Computed values

* TiAl3 [I4/mmm], Ir on Ti's site: DFT-r2SCAN Bader charge on Ir -3.45 e, magnetic moment on the Ir atom 0.0 μ_B, relaxation volume -6.4 Å³, nearest Ir–Al separation 2.66 Å
* interstitial Ir in amorphous Ti₃₈B₂₅N₃₇, relaxed from the largest voids, mean over sites: DFT-r2SCAN (remark: a learned potential made the glass) QTAIM charge of Ir at the saddle point of the hop with the smallest migration barrier -0.89 e, QTAIM atomic volume of Ir at the saddle point of the hop with the smallest migration barrier 20.8 Å³, magnetic moment of Ir at the easiest hop's saddle 0.0 μ_B, NN distance of Ir (saddle point, lowest-barrier hop) 2.07 Å
* one excess Ir atom in hydrogenated a-SiN at 20 at.% H, charge 0, mean over cells' lowest sites: DFT-r2SCAN (remark: the glass is a bond-switching model) Bader charge on the Ir atom -0.74 e, total magnetic moment 1 μ_B
* bare Ir(111) surface, surface Ir atom (bonded to 9 Ir, and to Si of the adsorbate; 0.1 Å above the adsorbate-free surface's top heavy atom) beside reacted SiMe2Cl2 (split into C2H6ClSi (on Ir) and Cl (on Ir)), coverage 0.98 per nm²: r2SCAN on r2SCAN+rVV10 geometries (remark: other products may be lower) net Bader charge of the iridium atom in the ground state -0.63 e, Ir Bader charge (core-hole state, incl. hole charge) -0.73 e
* interstitial Ir in amorphous Al₂O₃, charge 0, mean over cells' lowest sites: DFT-r2SCAN (remark: a learned potential made the glass) Bader charge on the Ir atom -0.30 e, total magnetic moment 1 μ_B
* Ir adatom on a free-standing 1T-ZrS₂ monolayer containing a single top-layer S vacancy, where it lands from above: r2SCAN+rVV10 Bader charge on the Ir atom -0.82 e, Hirshfeld-partitioned spin magnetization on Ir 0.58 μ_B, total magnetic moment 1 μ_B, minimum Ir–S separation 2.52 Å, minimum Ir–Zr separation 2.52 Å
* single Ir atom on free-standing graphene with a six-atom vacancy (one ring removed) whose 6 edge atoms are substituted by N, where it lands: r2SCAN+rVV10 Bader charge on the Ir atom 0.69 e, minimum Ir–N separation 1.95 Å
* interstitial Ir in amorphous MoN, relaxed from the largest voids, mean over sites: DFT-r2SCAN (remark: a learned potential made the glass) QTAIM charge of Ir at the saddle point of the hop with the smallest migration barrier -0.06 e, QTAIM atomic volume of Ir at the saddle point of the hop with the smallest migration barrier 17.8 Å³, magnetic moment of Ir at the easiest hop's saddle 0.0 μ_B, NN distance of Ir (saddle point, lowest-barrier hop) 2.01 Å
* interstitial Ir in amorphous Ru₅₀Zr₅₀, relaxed from the largest voids, mean over sites: DFT-r2SCAN (remark: a learned potential made the glass) QTAIM charge of Ir at the saddle point of the hop with the smallest migration barrier -1.72 e, QTAIM atomic volume of Ir at the saddle point of the hop with the smallest migration barrier 23.9 Å³, magnetic moment of Ir at the easiest hop's saddle 0.0 μ_B, NN distance of Ir (saddle point, lowest-barrier hop) 2.55 Å
* an extra Ir atom in amorphous Ti42C17N41, relaxed from the largest voids, mean over sites: DFT-r2SCAN (remark: a learned potential made the glass) Bader partial charge of iridium at rest, not at the saddle point -0.27 e, atomic volume of Ir at its relaxed site from Bader analysis 20.7 Å³, magnetic moment of Ir at rest 0.0 μ_B, equilibrium distance between Ir and the closest atom 2.01 Å
* interstitial Ir in amorphous WSi₂, relaxed from the largest voids, mean over sites: DFT-r2SCAN (remark: a learned potential made the glass) QTAIM charge of Ir at the saddle point of the hop with the smallest migration barrier -1.60 e, QTAIM atomic volume of Ir at the saddle point of the hop with the smallest migration barrier 20.4 Å³, magnetic moment of Ir at the easiest hop's saddle 0.0 μ_B, NN distance of Ir (saddle point, lowest-barrier hop) 2.33 Å
* added Ir atom in a-SiCN:H (H content 39 at.%), charge +3, mean over cells' lowest sites: DFT-r2SCAN (remark: the glass is a bond-switching model) Bader charge on the Ir atom 0.14 e, total magnetic moment 0 μ_B
* interstitial Ir in amorphous Cu₅₀Zr₅₀, relaxed from the largest voids, mean over sites: DFT-r2SCAN (remark: a learned potential made the glass) Bader partial charge of iridium at rest, not at the saddle point -1.99 e, atomic volume of Ir at its relaxed site from Bader analysis 23.9 Å³, magnetic moment of Ir at rest 0.0 μ_B, equilibrium distance between Ir and the closest atom 2.52 Å
* aluminium [Fm3̄m], Ir solute atom at an Al lattice site, coherent TB on (111),: r2SCAN (VASP) Q_Bader(Ir), site nearest the fault plane -4.1 e, minimum Ir–Al separation for the site nearest the fault plane 2.753 Å, off-site shift Δr(Ir) at the site closest to the fault 0.00 Å, Bader charge on Ir in the bulk-like region far from the fault -4.2 e, smallest iridium–aluminum separation well away from the fault 2.750 Å, off-site shift Δr(Ir) at a site remote from the fault 0.00 Å
* one iridium atom on an unsupported hexagonal BN monolayer with a 21.8° tilt boundary of five- and seven-membered rings, with B-B bonds, where it lands from below: r2SCAN+rVV10 Bader charge on the Ir atom -0.73 e, Hirshfeld-partitioned spin magnetization on Ir 0.94 μ_B, total magnetic moment 1 μ_B, minimum Ir–B separation 1.97 Å
* Ir_Ru substitutional defect in amorphous Ru₇₀Ta₃₀, mean over sites: DFT-r2SCAN (remark: a learned potential made the glass) Bader charge on the Ir atom -0.91 e, QTAIM atomic volume of Ir 17.3 Å³, local magnetic moment of Ir 0.0 μ_B, shortest Ir–X distance (X = any atom) 2.53 Å
* beta-trisilicon tetranitride, iridium in an interstitial position, charge -1, atom: Ir with 4 N at 2.15 to 2.78 Å and 4 Si at 2.29 to 2.72 Å, part of the defect: DFT-r2SCAN net Bader charge on Ir in the ground state -0.82 e
* single Ir atom on freestanding monolayer 1H-MoSe₂ with one Mo and its six coordinating Se atoms removed, where it lands: r2SCAN+rVV10 Bader charge on the Ir atom -0.73 e, Hirshfeld-partitioned spin magnetization on Ir 0.06 μ_B, total magnetic moment 3 μ_B, minimum Ir–Mo separation 2.37 Å
* Ir adatom on a free-standing 1T-HfS₂ monolayer containing a single top-layer S vacancy, where it lands from above: r2SCAN+rVV10 Bader charge on the Ir atom -0.85 e, Hirshfeld-partitioned spin magnetization on Ir 0.80 μ_B, total magnetic moment 1 μ_B, minimum Ir–Hf separation 2.53 Å
* one Ir atom on substrate-free monolayer 1H-WSe₂ with an isolated O_Se point defect in the top Se sublayer, where it lands from below: r2SCAN+rVV10 Bader charge on the Ir atom -0.12 e, Hirshfeld-partitioned spin magnetization on Ir 0.60 μ_B, total magnetic moment 1 μ_B, minimum Ir–Se separation 2.34 Å, minimum Ir–W separation 2.69 Å